Simulation summary

GaAs (space group P4/mmm, tetragonal)
functional: LDA (VWN)
remark: doubtful
electronic DOS in a window of about ±0.2 eV centered on the Fermi energy: 0.514 states/eV per atom
average Fermi velocity: 9.006 10⁵ m/s

hcp Cr (space group P6_3/mmc, hexagonal)
functional: PBEsol
electronic DOS in a window of about ±0.2 eV centered on the Fermi energy: 1.562 states/eV per atom
average Fermi velocity: 3.198 10⁵ m/s
energy relative to bcc: 420.7 meV atom⁻¹

HfWO4 (space group P4/mmm, tetragonal)
functional: PBEsol
electronic DOS in a window of about ±0.2 eV centered on the Fermi energy: 0.689 states/eV per atom

PtSeTe (space group P3m1, trigonal)
functional: LDA (VWN)
electronic DOS in a window of about ±0.2 eV centered on the Fermi energy: 0.346 states/eV per atom
average Fermi velocity: 5.239 10⁵ m/s